Relaxed structures from a DFT study of RuF5 adsorbed on Al-terminated RuAl(100) precovered with 4.7 C2H5 per nm²

They can include metastable forms and reference structures, such as a clean host or a free molecule. Learned potentials proposed many of the starting structures, and made any amorphous part.

A slab (Al48C10F5H25Ru37), relaxed in rev-vdW-DF2 with the first 48 atoms held:
125
Lattice="10.7907 0 0 -4.1503 9.9606 0 0 0 27.5" pbc="T T F"
Al 0 0 6
Al 4.15 0.83 6
Al 8.3 1.66 6
Al 1.66 2.49 6
Al 5.81 3.32 6
Al -0.83 4.15 6
Al 3.32 4.98 6
Al 7.471 5.81 6
Al 0.83 6.64 6
Al 4.98 7.471 6
Al -1.66 8.3 6
Al 2.49 9.131 6
Ru 2.075 0.415 7.496
Ru 6.225 1.245 7.496
Ru -0.415 2.075 7.496
Ru 3.735 2.905 7.496
Ru 7.886 3.735 7.496
Ru 1.245 4.565 7.496
Ru 5.395 5.395 7.496
Ru -1.245 6.225 7.496
Ru 2.905 7.056 7.496
Ru 7.055 7.886 7.496
Ru 0.415 8.716 7.496
Ru 4.565 9.546 7.496
Al 0 0 8.993
Al 4.15 0.83 8.993
Al 8.3 1.66 8.993
Al 1.66 2.49 8.993
Al 5.81 3.32 8.993
Al -0.83 4.15 8.993
Al 3.32 4.98 8.993
Al 7.471 5.81 8.993
Al 0.83 6.64 8.993
Al 4.98 7.471 8.993
Al -1.66 8.3 8.993
Al 2.49 9.131 8.993
Ru 2.075 0.415 10.489
Ru 6.225 1.245 10.489
Ru -0.415 2.075 10.489
Ru 3.735 2.905 10.489
Ru 7.886 3.735 10.489
Ru 1.245 4.565 10.489
Ru 5.395 5.395 10.489
Ru -1.245 6.225 10.489
Ru 2.905 7.056 10.489
Ru 7.055 7.886 10.489
Ru 0.415 8.716 10.489
Ru 4.565 9.546 10.489
Al 4.165 0.82 11.983
Al 8.31 1.653 11.991
Al 1.658 2.487 11.984
Al 5.808 3.328 11.989
Al -0.827 4.162 11.975
Al 3.341 5.006 11.989
Al 7.458 5.794 11.985
Al 0.827 6.633 11.993
Al 4.968 7.461 12.002
Al -1.652 8.314 11.989
Al 2.481 9.133 11.998
Al 6.627 9.955 11.976
Ru 2.073 0.421 13.5
Ru 6.267 1.239 13.528
Ru -0.402 2.079 13.497
Ru 3.718 2.914 13.482
Ru 7.889 3.708 13.503
Ru 1.271 4.557 13.499
Ru -1.251 6.267 13.51
Ru 2.864 7.085 13.536
Ru 7.07 7.87 13.487
Ru 0.417 8.677 13.537
Ru 4.524 9.553 13.54
Ru 5.402 5.396 13.552
Al 4.161 0.834 14.767
Al -0.822 4.176 14.768
Al 6.632 9.94 14.773
Al 5.802 3.29 14.894
Al 3.309 4.997 14.902
Al 7.502 5.794 14.902
Al 4.969 7.489 14.9
Al 1.677 2.485 15.044
Al 8.332 1.685 15.094
Al 0.799 6.59 15.067
Al -1.678 8.332 15.054
Al 2.468 9.131 15.119
Ru 5.42 5.375 16.6
F 5.817 3.324 16.665
F 3.395 4.953 16.679
F 7.46 5.79 16.683
F 4.988 7.42 16.672
H -0.259 4.213 16.784
H -3.698 9.802 16.829
H 3.694 1.125 16.851
C 8.834 1.65 17.045
H 9.889 1.981 17.002
C 1.87 2.397 17.054
C 0.639 6.234 17.051
C -1.908 8.489 17.054
H 1.02 9.136 17.148
C 2.093 9.401 17.081
H 6.266 0.54 17.203
H 8.896 0.574 17.295
H 1.747 3.418 17.442
H 1.652 6.005 17.409
H -1.073 9.096 17.436
H 1.028 1.813 17.456
C -0.318 5.123 17.454
H -1.367 5.437 17.473
H -1.78 7.486 17.481
C -3.238 9.046 17.535
C 3.193 1.843 17.567
H 0.34 7.162 17.56
H 3.934 2.629 17.748
H 6.795 8.265 17.668
H 8.05 3.478 17.986
C 8.143 2.402 18.187
H 2.835 7.647 18.183
C 2.833 8.743 18.25
H 3.886 9.053 18.302
H 7.127 2.032 18.376
H -0.089 4.677 18.438
H 3.091 1.242 18.485
F 5.422 5.367 18.527
H -3.164 9.62 18.474
H 8.71 2.288 19.127
H 2.368 9.015 19.212

A slab (Al48C10F5H25Ru37), relaxed in rev-vdW-DF2 with the first 48 atoms held:
125
Lattice="10.7907 0 0 -4.1503 9.9606 0 0 0 27.5" pbc="T T F"
Al 0 0 6
Al 4.15 0.83 6
Al 8.3 1.66 6
Al 1.66 2.49 6
Al 5.81 3.32 6
Al -0.83 4.15 6
Al 3.32 4.98 6
Al 7.471 5.81 6
Al 0.83 6.64 6
Al 4.98 7.471 6
Al -1.66 8.3 6
Al 2.49 9.131 6
Ru 2.075 0.415 7.496
Ru 6.225 1.245 7.496
Ru -0.415 2.075 7.496
Ru 3.735 2.905 7.496
Ru 7.886 3.735 7.496
Ru 1.245 4.565 7.496
Ru 5.395 5.395 7.496
Ru -1.245 6.225 7.496
Ru 2.905 7.056 7.496
Ru 7.055 7.886 7.496
Ru 0.415 8.716 7.496
Ru 4.565 9.546 7.496
Al 0 0 8.993
Al 4.15 0.83 8.993
Al 8.3 1.66 8.993
Al 1.66 2.49 8.993
Al 5.81 3.32 8.993
Al -0.83 4.15 8.993
Al 3.32 4.98 8.993
Al 7.471 5.81 8.993
Al 0.83 6.64 8.993
Al 4.98 7.471 8.993
Al -1.66 8.3 8.993
Al 2.49 9.131 8.993
Ru 2.075 0.415 10.489
Ru 6.225 1.245 10.489
Ru -0.415 2.075 10.489
Ru 3.735 2.905 10.489
Ru 7.886 3.735 10.489
Ru 1.245 4.565 10.489
Ru 5.395 5.395 10.489
Ru -1.245 6.225 10.489
Ru 2.905 7.056 10.489
Ru 7.055 7.886 10.489
Ru 0.415 8.716 10.489
Ru 4.565 9.546 10.489
Al 0.011 0.018 11.991
Al 4.152 0.827 11.986
Al 8.304 1.654 11.993
Al 1.642 2.505 11.989
Al 5.818 3.348 11.986
Al -0.819 4.139 12.002
Al 3.322 4.976 11.991
Al 7.463 5.799 11.998
Al 0.822 6.638 11.989
Al 4.969 7.454 11.984
Al -1.662 8.289 11.973
Al 2.501 9.139 11.974
Ru 2.086 0.419 13.502
Ru 6.221 1.269 13.498
Ru 3.746 2.889 13.486
Ru 7.916 3.712 13.518
Ru -1.223 6.196 13.531
Ru 2.879 7.046 13.499
Ru 7.035 7.894 13.48
Ru 0.414 8.721 13.488
Ru 4.609 9.556 13.508
Ru -0.447 2.063 13.555
Ru 1.218 4.604 13.552
Ru 5.388 5.402 13.551
Al 1.658 2.502 14.787
Al -1.676 8.286 14.767
Al 2.513 9.147 14.759
Al 5.823 3.316 14.9
Al 3.292 4.957 14.901
Al 7.486 5.811 14.889
Al 4.95 7.494 14.898
Al 4.158 0.833 15.035
Al 8.283 1.616 15.07
Al -0.827 4.122 15.109
Al 0.848 6.675 15.108
Al -4.109 9.949 15.054
Ru 5.346 5.41 16.597
F 5.76 3.382 16.677
F 3.304 4.964 16.673
F 7.384 5.824 16.661
F 4.952 7.453 16.677
H -1.932 8.649 16.813
H 2.438 9.658 16.794
H 2.171 2.119 16.853
H 0.716 8.346 16.916
C 4.049 0.95 17.047
C 0.73 7.248 17.042
C -3.845 9.772 17.047
C 8.046 1.357 17.06
C -1.005 4.242 17.107
H -1.114 5.317 17.312
H 0.554 0.816 17.412
H 5.044 1.234 17.416
H 7.441 2.202 17.415
H 8.808 3.815 17.377
H -0.299 7.009 17.369
H -0.307 9.908 17.448
C 7.412 0.045 17.488
H 9.029 1.457 17.544
C -2.809 8.768 17.521
H 5.978 9.509 17.495
C 3.03 1.949 17.567
H 3.973 9.177 17.555
H 3.461 2.94 17.741
H 1.093 3.995 17.708
H -3.224 7.763 17.653
H 2.752 7.148 17.902
H 0.085 2.562 17.983
C 0.087 3.661 18.002
C 1.713 6.917 18.17
H 6.875 0.106 18.45
H 1.688 5.858 18.447
H 2.522 1.624 18.489
F 5.338 5.413 18.524
H -2.306 9.062 18.457
H -0.054 3.956 19.056
H 1.469 7.499 19.076

A slab (Al48C10F5H25Ru37), relaxed in rev-vdW-DF2 with the first 48 atoms held:
125
Lattice="10.7907 0 0 -4.1503 9.9606 0 0 0 27.5" pbc="T T F"
Al 0 0 6
Al 4.15 0.83 6
Al 8.3 1.66 6
Al 1.66 2.49 6
Al 5.81 3.32 6
Al -0.83 4.15 6
Al 3.32 4.98 6
Al 7.471 5.81 6
Al 0.83 6.64 6
Al 4.98 7.471 6
Al -1.66 8.3 6
Al 2.49 9.131 6
Ru 2.075 0.415 7.496
Ru 6.225 1.245 7.496
Ru -0.415 2.075 7.496
Ru 3.735 2.905 7.496
Ru 7.886 3.735 7.496
Ru 1.245 4.565 7.496
Ru 5.395 5.395 7.496
Ru -1.245 6.225 7.496
Ru 2.905 7.056 7.496
Ru 7.055 7.886 7.496
Ru 0.415 8.716 7.496
Ru 4.565 9.546 7.496
Al 0 0 8.993
Al 4.15 0.83 8.993
Al 8.3 1.66 8.993
Al 1.66 2.49 8.993
Al 5.81 3.32 8.993
Al -0.83 4.15 8.993
Al 3.32 4.98 8.993
Al 7.471 5.81 8.993
Al 0.83 6.64 8.993
Al 4.98 7.471 8.993
Al -1.66 8.3 8.993
Al 2.49 9.131 8.993
Ru 2.075 0.415 10.489
Ru 6.225 1.245 10.489
Ru -0.415 2.075 10.489
Ru 3.735 2.905 10.489
Ru 7.886 3.735 10.489
Ru 1.245 4.565 10.489
Ru 5.395 5.395 10.489
Ru -1.245 6.225 10.489
Ru 2.905 7.056 10.489
Ru 7.055 7.886 10.489
Ru 0.415 8.716 10.489
Ru 4.565 9.546 10.489
Al 0.005 0.019 11.996
Al 4.155 0.837 11.986
Al 8.3 1.651 11.994
Al 1.641 2.5 11.988
Al 5.821 3.345 11.994
Al -0.819 4.138 11.998
Al 3.33 4.973 11.987
Al 7.454 5.791 11.997
Al 0.822 6.641 11.987
Al 4.976 7.459 11.985
Al -1.663 8.292 11.967
Al 2.505 9.143 11.975
Ru 2.086 0.419 13.496
Ru 6.224 1.267 13.513
Ru 3.745 2.893 13.498
Ru 7.93 3.703 13.533
Ru 1.232 4.599 13.53
Ru -1.242 6.194 13.508
Ru 2.891 7.044 13.483
Ru 7.042 7.893 13.482
Ru 0.415 8.731 13.476
Ru 4.605 9.561 13.527
Ru -0.461 2.072 13.562
Ru 5.387 5.401 13.554
Al 1.654 2.5 14.783
Al -1.664 8.284 14.762
Al 2.502 9.129 14.771
Al 5.822 3.319 14.912
Al 3.291 4.971 14.915
Al 7.484 5.805 14.891
Al 4.96 7.498 14.901
Al 4.159 0.822 15.031
Al 0.82 6.69 15.023
Al 8.256 1.587 15.122
Al -0.799 4.151 15.112
Al -4.102 9.954 15.053
Ru 5.352 5.43 16.605
F 5.747 3.389 16.687
F 3.292 5.047 16.694
F 7.398 5.803 16.665
F 5.005 7.489 16.681
H -1.936 8.625 16.801
H 1.993 9.006 16.779
H 2.228 2.107 16.898
C 4.084 0.898 17.038
C 0.887 7.093 16.995
C -3.818 9.8 17.041
C 8.325 1.684 17.13
C -0.853 4.437 17.102
H -0.917 5.527 17.225
H 9.393 1.9 17.284
H -0.114 7.437 17.309
H 0.603 0.842 17.4
H 5.096 1.156 17.383
H 7.8 2.624 17.357
H 8.956 4.08 17.44
H 2.944 7.638 17.446
C 1.942 8.079 17.428
H -0.278 9.849 17.419
H 1.074 6.152 17.527
C -2.804 8.773 17.516
H 6.001 9.562 17.491
C 3.095 1.913 17.591
H 1.256 4.141 17.685
H 7.547 7.78 17.657
H 3.554 2.893 17.762
H 4.064 9.584 17.929
C 0.24 3.874 18.012
H 0.198 2.776 18.069
C 7.888 0.646 18.161
H 6.797 0.631 18.278
H 1.75 8.524 18.418
H -2.287 9.062 18.446
H 2.607 1.593 18.527
F 5.346 5.447 18.532
H 0.131 4.242 19.046
H 8.302 0.895 19.153

A slab (Al48C10H25Ru36), relaxed in rev-vdW-DF2 with the first 48 atoms held:
119
Lattice="10.7907 0 0 -4.1503 9.9606 0 0 0 27.5" pbc="T T F"
Al 0 0 6
Al 4.15 0.83 6
Al 8.3 1.66 6
Al 1.66 2.49 6
Al 5.81 3.32 6
Al -0.83 4.15 6
Al 3.32 4.98 6
Al 7.471 5.81 6
Al 0.83 6.64 6
Al 4.98 7.471 6
Al -1.66 8.3 6
Al 2.49 9.131 6
Ru 2.075 0.415 7.496
Ru 6.225 1.245 7.496
Ru -0.415 2.075 7.496
Ru 3.735 2.905 7.496
Ru 7.886 3.735 7.496
Ru 1.245 4.565 7.496
Ru 5.395 5.395 7.496
Ru -1.245 6.225 7.496
Ru 2.905 7.056 7.496
Ru 7.055 7.886 7.496
Ru 0.415 8.716 7.496
Ru 4.565 9.546 7.496
Al 0 0 8.993
Al 4.15 0.83 8.993
Al 8.3 1.66 8.993
Al 1.66 2.49 8.993
Al 5.81 3.32 8.993
Al -0.83 4.15 8.993
Al 3.32 4.98 8.993
Al 7.471 5.81 8.993
Al 0.83 6.64 8.993
Al 4.98 7.471 8.993
Al -1.66 8.3 8.993
Al 2.49 9.131 8.993
Ru 2.075 0.415 10.489
Ru 6.225 1.245 10.489
Ru -0.415 2.075 10.489
Ru 3.735 2.905 10.489
Ru 7.886 3.735 10.489
Ru 1.245 4.565 10.489
Ru 5.395 5.395 10.489
Ru -1.245 6.225 10.489
Ru 2.905 7.056 10.489
Ru 7.055 7.886 10.489
Ru 0.415 8.716 10.489
Ru 4.565 9.546 10.489
Al 4.167 0.811 11.987
Al 8.313 1.655 11.989
Al 1.658 2.481 11.983
Al 5.801 3.307 11.968
Al -0.836 4.165 11.971
Al 3.319 4.997 11.971
Al 7.484 5.808 11.968
Al 0.839 6.631 11.994
Al 4.972 7.483 11.981
Al -1.654 8.32 11.99
Al 2.474 9.129 12.001
Al 6.627 9.958 11.979
Ru 2.073 0.425 13.52
Ru 6.274 1.229 13.541
Ru -0.398 2.087 13.513
Ru 3.706 2.9 13.504
Ru 7.88 3.708 13.499
Ru 1.246 4.54 13.501
Ru 5.404 5.398 13.504
Ru -1.222 6.287 13.531
Ru 7.081 7.882 13.511
Ru 4.518 9.569 13.546
Ru 2.87 7.087 13.552
Ru 0.409 8.655 13.564
Al 4.177 0.812 14.749
Al -0.842 4.176 14.749
Al 5.792 3.299 14.767
Al 3.312 4.996 14.755
Al 7.502 5.793 14.762
Al 4.978 7.49 14.771
Al 6.618 9.959 14.758
Al 8.354 1.688 15.083
Al 1.66 2.479 15.078
Al 0.831 6.561 15.092
Al -1.665 8.354 15.095
Al 2.447 9.134 15.1
H -0.534 4.287 16.9
C 8.52 1.928 17.084
C 1.81 2.393 17.093
C 0.738 6.085 17.072
C -1.822 8.594 17.097
C 2.402 9.127 17.113
H 3.867 1.601 17.245
H -3.884 9.376 17.176
H 9.52 2.353 17.288
H 1.671 5.539 17.316
H -1.324 9.552 17.334
H 1.29 1.477 17.426
H 7.491 3.843 17.364
H -1.413 5.764 17.368
H 1.404 8.779 17.428
H 6.614 0.209 17.461
H 6.427 2.43 17.532
H 1.245 3.226 17.544
H 3.752 3.354 17.453
C -0.454 5.235 17.491
H 3.415 7.223 17.5
H 7.034 7.648 17.531
H 4.503 8.629 17.486
H 8.538 0.935 17.564
H -1.232 7.829 17.624
C 3.228 2.405 17.67
C 7.449 2.804 17.74
H 0.76 6.992 17.696
C -3.238 8.614 17.67
C 3.492 8.288 17.783
H -0.402 4.872 18.534
H -3.272 8.857 18.746
H 3.252 2.261 18.765
H 7.541 2.859 18.839
H 3.463 8.326 18.886
